Calculations on HgMg3S2Se2 in Pmm2, orthorhombic with DFT-PBEsol yield a me* of 0.18 mₑ.